{"formula": "amorphous InGaZnO_x (In/Ga/Zn molar ratio 1/3/2)", "case": "In atom (bonded to 5 O at 2.04 to 2.24 Å), defect-free, quenched sample 8", "xc": "HSE06 on r²SCAN geometries", "remark": "such values missed their lab check, which had only other elements; a learned potential made the glass", "quadrupole coupling constant C_Q of ¹¹⁵In [MHz]": 269}
{"formula": "InGaZnO4 in the amorphous state", "case": "O atom (bonded to 2 In and 2 Ga; 2.86 Å from the defect) (the higher in coupling of 2 such) at an O vacancy with one H 3.5 Å away (charge -1; as H on metal; the missing O was bonded to 3 In and 1 Zn; the metals nearest to the vacant site are Zn at 1.5 Å, Zn at 1.7 Å, Zn at 1.8 Å, Zn at 2.4 Å and Zn at 3.2 Å)", "xc": "r2SCAN", "remark": "such values missed their lab check; a learned potential made the glass; metals trap two of the electrons, and in HSE06 such forms are almost never as stable as charge +1; includes a lasting rearrangement of the glass", "C_Q(¹⁷O) [MHz]": 2.26, "asymmetry ηQ of the quadrupole coupling tensor": 0.42}
{"formula": "the reaction SiH3Cl* → SiH2Cl* + H* on Si-terminated CoSi2(111) precovered with 6.3 CH2CHCH2 per nm²", "case": "1.12 nm² cell", "xc": "rev-vdW-DF2", "remark": "the barrier may be too high, as the path starts above the reactants' lowest state; the surface itself rearranges; the layer rearranges into a higher form than its reference, and a lower one may exist; the search may have missed a lower arrangement of the layer; a lower path may have been missed; DFT didn't follow the whole path", "TS Si···H distance (bond cleavage) [Å]": 1.79, "ν_imag of the transition state (magnitude, slab frozen) [cm^-1]": 892, "net Bader charge of the adsorbate at the transition state [e]": -0.29, "ΔZPE‡ (forward) [eV]": -0.04}
{"formula": "aqueous-phase ligand exchange equilibrium [Bi(NH3)3(H2O)5]³⁺ + NH3 ⇄ [Bi(NH3)4(H2O)4]³⁺ + H2O", "xc": "ωB97M-V/C-PCM//B3LYP-D4 with no outer waters", "remark": "the same calculation in ωB97M-V/SMD missed its lab check", "common logarithm of the equilibrium binding constant at 25 °C": 4.7}
{"formula": "fluorinated (-111) face of monoclinic-phase HfO2 carrying 18.3 fluorine atoms per square nanometer", "case": "N atom (bonded to 2 H and N, and to Hf of the surface; donating an H bond to F; one of 2 alike) of intact adsorbed N2H4, coverage 0.76 per nm²", "xc": "HSE06 ΔSCF on r²SCAN+rVV10 geometries", "remark": "its lab check passed, but had no case like this; the surface is metastable, as it has a lower form; a bond of the surface opens", "N 1s binding energy (referenced to the vacuum level of the adsorbate-free surface, calibrated to one measured line) [eV]": 407.94}
{"formula": "reaction Ir(MeCp)(cod)* → Ir(cod)* + (MeCp)* on Ir(111) precovered with 1.2 (MeCp) per nm²", "case": "1.61 nm² cell, cod: 1,5-cyclooctadiene", "xc": "optB88-vdW//rev-vdW-DF2", "remark": "the same calculation in rev-vdW-DF2 missed its lab check on clean surfaces' barriers; the path may rise further; any barrier to entering the layer is left out; only an estimate, as no saddle converged", "Ea,app (from the gas-phase reactant) [eV]": 0.05}
{"formula": "ZrBr2* → ZrBr* + Br* over the clean Al-terminated D023-ZrAl3(110) surface", "xc": "harmonic transition-state theory on optB88-vdW//rev-vdW-DF2", "remark": "the same calculation in rev-vdW-DF2 missed its lab check on barriers; the saddle has no imaginary mode on a rigid slab", "decadic logarithm of the forward rate coefficient in s⁻¹ at 200 °C": 5.9, "decadic logarithm of the forward rate coefficient in s⁻¹ at 300 °C": 7.0, "decadic logarithm of the forward rate coefficient in s⁻¹ at 400 °C": 7.8, "log10 of the reverse rate coefficient in s⁻¹ per surface site at 300 °C, for unit coverages of the reacting species": 8.0}
{"formula": "(101) surface of α-cristobalite SiO2 with 4.9 Q³ silanols/nm²", "case": "band of the Mo-N stretch of NH2 bonded to Mo (mixed with the motion of the slab's own bonds; one mode per cell) at the reacting site after the step O-MoOCl3* + NH3 → O-MoOCl2(NH2)* + HCl (earlier: MoOCl4 binds at O-H and loses Cl as HCl), 1.6 nm² cell", "xc": "r²SCAN+rVV10", "remark": "not checked against measurements; the product may have lower forms; less sure, as it couples to atoms that were held", "surface-normal component of the infrared intensity per cell [km/mol]": 0.0}
{"formula": "antiparallel bilayer of MgBr2 on GaSe sliding from AbbA BaC to AbbA CbA stacking", "case": "sites lettered from the bottom, anions in capitals, strained to a common lattice", "xc": "rev-vdW-DF2", "remark": "not checked against measurements; sensitive to the choice of valence shells", "interlayer binding energy (in AbbA CbA stacking) [meV/Å²]": 13.79, "barrier to slide out of AbbA CbA stacking [meV per unit cell]": 12.71, "sliding barrier per area (out of AbbA CbA stacking) [meV/Å²]": 1.016, "ΔE_slide out of AbbA BaC stacking [meV per unit cell]": 10.72, "peak interlayer shear stress (out of AbbA CbA stacking) [MPa]": 230}
{"formula": "transition state of the gas-phase reaction Ru(C2H5)Cp(CO)2 + SiCl(OSiH3)3 → Ru(C2H5)Cl(CO)2 + Si(OSiH3)3(cyclo[CHCHCHCHCH])", "case": "singlet path; second reactant: a molecular model of a chloride; surface modeled: silica", "xc": "ωB97X-D3(BJ)", "r(Ru–C) for the bond being broken [Å]": 2.25, "Mayer bond order of the breaking Ru–C bond": 1.56, "r(Si–Cl) for the bond being broken [Å]": 2.76, "Mayer bond order of the breaking Si–Cl bond": 0.34, "forming Ru–Cl bond length [Å]": 3.34, "Mayer bond order of the forming Ru-Cl bond": 0.12}
{"formula": "hydroxylated m-ZrO2(001) surface at a bridging OH coverage of 7.5 nm⁻²", "case": "band of the bend of OH bonded to Hf and two Zr (mixed with the bend of OH bonded to two Zr; the higher in wavenumber of 2 such; one mode per cell) at the reacting site after the step O-H* + HfCl4 → O-HfCl3* + HCl, 1.1 nm² cell", "xc": "r²SCAN+rVV10", "remark": "the product may have lower forms", "band composition (share of the assigned motion) [%]": 78}
{"formula": "α-AlF3(11-20)", "case": "ligand transfer F* + HI → I* + HF, which hands I to a top Al atom (originally bonded to 5 F), 1.39 nm² cell", "xc": "r²SCAN+rVV10", "remark": "this method missed its lab check on barriers; a more strongly bound state lies off this path", "effective barrier including desorption, defined as the largest rise from any state to a later state [eV]": 1.09}
{"formula": "In-As bond breaking by HF2⁻(aq) in InAs modeled as an In(OH)2(H2O)-AsH2 cluster", "case": "3 further explicit waters, etchant at 1 mol/L, a path on which the metal first binds the new group", "xc": "ωB97M-V/C-PCM//B3LYP-D4", "remark": "this method missed its lab check; the vibrations don't confirm a saddle; includes the metal's uptake of water; the metal may hold too few waters", "ΔG(isolated reactants → In–As cleavage TS4) at 25 °C [kJ mol⁻¹]": 4.2}
{"formula": "gallium phosphide (GaP)", "sg": "F-43m, no. 216", "case": "cleavage along the (111) plane, cut between atomic planes 2.36 Å apart, with Ga outermost on one side and P on the other", "xc": "HSE06 on r²SCAN geometries", "remark": "not checked against measurements; may depend on the slab's thickness", "ideal work of separation to form two surfaces relaxed with (1×1) periodicity [J/m²]": 3.35}
{"formula": "amorphous InGaZnO_x (In/Ga/Zn molar ratio 2/3/1)", "case": "O atom (neighbours Ga at 2.05 Å (which has 5 O), In at 2.14 Å (5 O), In at 2.16 Å (6 O), In at 2.25 Å (4 O); 5.12 Å from the defect) at an O vacancy with one H 6.0 Å away (charge 0; as H on metal; the missing O was bonded to 1 In and 2 Ga; the metals nearest to the vacant site are In at 2.0 Å, Zn at 2.2 Å, Ga at 2.5 Å, Ga at 3.0 Å and In at 3.1 Å)", "xc": "LAK on r²SCAN geometries", "remark": "a learned potential made the glass; this form is never the stable one in HSE06", "s contribution to the local spin moment in the PAW sphere [electrons]": 0.007, "p-projected spin density integrated over the atomic PAW sphere [electrons]": 0.063}
{"formula": "amorphous In-Ga-Zn oxide (In:Ga:Zn = 5:1:3)", "case": "O atom (neighbours Zn at 1.92 Å (which has 4 O), In at 2.06 Å (5 O), In at 2.18 Å (5 O), In at 2.59 Å (4 O); 3.6 Å from the defect) at an O vacancy (charge 0; the missing O was bonded to 2 In, 1 Ga and 1 Zn; nearest metals In at 1.7 Å, In at 1.9 Å, Zn at 2.6 Å, Ga at 3.2 Å and Ga at 3.3 Å)", "xc": "r²SCAN with a full core hole", "remark": "such values missed their lab check; a learned potential made the glass", "defect-induced shift of the same atom's O K-edge onset [eV]": -0.72, "defect-induced shift of the same atom's O K-edge absorption centroid [eV]": 0.18}
{"formula": "O-vacancy defect in an a-Sn-Zn-O film composition of Sn:Zn = 2:1 (atomic)", "xc": "HISS", "remark": "a learned potential made the glass; not checked against measurements", "standard deviation over sites of the lowest single-hop vacancy migration barrier, charge +2 [eV]": 0.60}
{"formula": "amorphous In-Zn mixed oxide with a molar In-to-Zn ratio of 5:1", "case": "In atom (bonded to 4 O; to 5 O without the defect; 3.39 Å from the defect) at an O vacancy (charge +2; the missing O was bonded to 2 In and 1 Zn; nearest metals Zn at 2.1 Å, In at 2.5 Å, In at 2.5 Å, Zn at 2.6 Å and In at 3.4 Å)", "xc": "r2SCAN", "remark": "not checked against measurements; a learned potential made the glass; without the cell's charged background, about 0.2 eV higher per unit of positive charge; with the core hole its sign may differ", "initial-state In 1s binding energy relative to the average for indium in the defect-free film [eV]": 0.24, "In 1s BE shift (initial state only, same atom, defective minus pristine) [eV]": -0.12}
{"formula": "single layer of SnS-type SiTe", "case": "relaxed from a polar start", "xc": "r²SCAN+rVV10", "remark": "not checked against measurements; another form is lower than the polar one", "minus the ionization energy referenced to the upper vacuum level, with the VBM 0.74 of the way from Γ toward X [eV]": -3.721, "CBM at 0.80 of Γ→Y vs. vacuum (top surface) [eV]": -3.322}
{"formula": "amorphous In-Ga-Zn oxide (In:Ga:Zn = 1:1:4)", "case": "O atom (bonded to 1 Ga and 3 Zn; 2.96 Å from the defect) at an O vacancy with one H 4.2 Å away (charge -1; as H on metal; the missing O was bonded to 1 In and 3 Zn; the metals nearest to the vacant site are Ga at 1.5 Å, In at 1.8 Å, Zn at 2.5 Å, Zn at 2.6 Å and Zn at 3.3 Å)", "xc": "r2SCAN", "remark": "not checked against measurements; a learned potential made the glass; metals trap two of the electrons, and in HSE06 such forms are almost never as stable as charge +1; without the cell's charged background, about 0.2 eV higher per unit of positive charge; with the core hole its sign may differ", "initial-state O 1s binding energy relative to the average for oxygen in the defect-free film [eV]": 0.13, "O 1s BE shift (initial state only, same atom, defective minus pristine) [eV]": -0.07}
{"formula": "germanium (Ge)", "sg": "Fd-3m, no. 227", "case": "germanium interstitial at the 90° Shockley partial, Burgers vector 1/6⟨112⟩, line along ⟨110⟩, glide plane (111), core structure: glide set, with the single-period reconstruction, one defect per 16.1 Å of line", "xc": "r2SCAN", "remark": "this method missed its lab check in Si; may include the metastable core's own relaxation", "dislocation binding energy for a Fermi level 0.02 eV above the valence band maximum, positive if attractive [eV]": 2.02, "dislocation binding energy for a Fermi level 0.25 eV above the valence band maximum, positive if attractive [eV]": 2.31}
{"formula": "atomic H adsorbed on Al-terminated RuAl(100) precovered with 2.5 Me-amd per nm²", "case": "1.61 nm² cell, Me-amd: N,N'-dimethylacetamidinate", "xc": "rev-vdW-DF2", "remark": "this method missed its lab check on clean surfaces; the clean surface's cell may differ in width", "E_ads − E_ads(clean surface), positive if weaker [eV]": -0.20}
{"formula": "isolated Zn atom on the clean (10-10) surface of wurtzite-phase ZnO", "xc": "HSE06+D3(BJ)//r²SCAN+rVV10", "remark": "the same calculation in r2SCAN+rVV10 missed its lab check on metal adatoms", "adsorption energy relative to the free atom (negative = bound) [eV]": -0.927}
{"formula": "cubic yttria", "sg": "Ia-3, no. 206", "case": "O self-interstitial, net spin 1 μB at charge -1 and 0 μB at charge -2", "xc": "HISS", "remark": "one charge is never the lowest (negative U); such barriers missed their lab check, and real ones can be far lower", "classical thermal barrier for electron capture from the 1D configuration-coordinate model, starting charge state -1 [eV]": 0.81, "Eb (Marcus), electron capture, q = -1 [eV]": 1.01}
{"formula": "W", "sg": "Im-3m", "case": "Ar migration by the interstitial mechanism, under 1 bar of Ar, as if the solution stayed dilute and no compound formed", "xc": "RPBE + harmonic transition-state theory on rescaled r²SCAN geometries and vibrations", "remark": "not checked against measurements; the small cell strains the interstitial, raising its energy; the small cell strains the saddle, raising its energy", "log₁₀ of the permeability Φ (atoms m⁻¹ s⁻¹) at 100 °C": -195.2, "log₁₀ of the permeability Φ (atoms m⁻¹ s⁻¹) at 400 °C": -101.5, "log₁₀ of the permeability Φ (atoms m⁻¹ s⁻¹) at 800 °C": -58.1}
{"formula": "dissociation of adsorbed SiH2I2 into adsorbed SiHI2 and adsorbed H on the Si-terminated (011) surface of PtSi (b < a < c setting) precovered with 15.8 Si per nm²", "case": "1.58 nm² cell", "xc": "harmonic transition-state theory on optB88-vdW//rev-vdW-DF2", "remark": "the same calculation in rev-vdW-DF2 missed its lab check on clean surfaces' barriers; the surface itself rearranges; the layer rearranges into a lower form than its reference; an adsorbed state may be short-lived; the search may have missed a lower arrangement of the layer", "log10 of the reverse rate coefficient in s⁻¹ per surface site at 300 °C, for unit coverages of the reacting species": -3.8}
{"formula": "amorphous InGaZnO_x (In/Ga/Zn molar ratio 1/2/1)", "case": "O atom (bonded to 2 Ga and 1 Zn; 2.91 Å from the defect) at an O vacancy holding one H (charge -1; as H on metal; the missing O was bonded to 1 In and 2 Zn; nearest metals Zn at 1.7 Å, Zn at 1.9 Å, In at 2.3 Å, Ga at 3.3 Å and Ga at 3.7 Å)", "xc": "r2SCAN", "remark": "such values missed their lab check; a learned potential made the glass; metals trap two of the electrons, and in HSE06 such forms are almost never as stable as charge +1", "C_Q(¹⁷O) [MHz]": 5.91, "asymmetry ηQ of the quadrupole coupling tensor": 0.24}
{"formula": "otherwise unpassivated GaSb(110) surface", "case": "reaction AsH2* + H* → AsH* + H2(g) (elimination from an adsorbed fragment; the group's H leaves with the other site's H) at two bonded surface atoms (Ga-AsH2 and Sb-H), 1.58 nm² cell", "xc": "HSE06-D3(BJ)//r²SCAN+rVV10", "remark": "not checked against measurements", "E_act [eV]": 1.52}
{"formula": "Ir diffusion along the Rh(111)/Al-terminated α-Al2O3(0001) coincidence interface", "case": "matched at 3:1 surface cells, rotated by 30°, Al2O3 strained by -2.2% and -2.2%", "xc": "PBEsol", "remark": "the same calculation in r2SCAN missed its lab check; an idealized interface; the cell's two interfaces act on each other across the thin layer", "activation energy for diffusion along [-101] (including any defect formation energy) [eV]": 3.12, "activation energy for diffusion along [1-21] (including any defect formation energy) [eV]": 3.12, "minimum activation energy over directions, referenced to bulk diffusion [eV]": -1.32, "Ea,gb(min) − Ea,bulk + ΔE_seg [eV]": -1.36}
{"formula": "Os adatom on Pd(111)", "xc": "transition-state theory on RPBE with PBEsol's prefactor", "remark": "the same calculation in r2SCAN+rVV10 missed its lab check on barriers; functionals disagree on its spin; the slab's magnetism may be an artefact; only a scale, as the barrier is under 3 kT", "surface-diffusion hop rate per path, lowest-barrier direction, 100 °C [s⁻¹]": 1.5e+11, "surface-diffusion hop rate per path, lowest-barrier direction, 250 °C [s⁻¹]": 3.3e+11, "surface-diffusion hop rate per path, lowest-barrier direction, 400 °C [s⁻¹]": 5.2e+11}
{"formula": "diffusion of the interstitial N along the coincidence interface of C54 TiSi2(001) with Ta-terminated WC-type TaN(0001)", "case": "matched at 7:19 surface cells, rotated by 4.2°, TaN strained by -1.2% and -1.8%, with a the shortest axis and c the longest", "xc": "r2SCAN", "remark": "this method missed its lab check; an idealized interface; the host has moments that may be an artifact; not relaxed in its magnetic state", "ΔE_seg (reference: same defect in bulk TiSi2, negative = segregation favored) [eV]": -2.29}
{"formula": "GaN(10-10) bearing one F on each top Ga and one H on each top N, with 3.0 × 10¹⁴ N cm⁻² replaced by 3 F each", "case": "removal of one surface atom as GaF3(g), 0.99 nm² cell", "xc": "RPBE//r²SCAN+rVV10", "remark": "not checked against measurements; a rebuilt layer, which a real surface needn't reach; an upper bound", "ΔE_rem (minimum over sites found, any ligands supplied by the surface) [eV]": 0.72}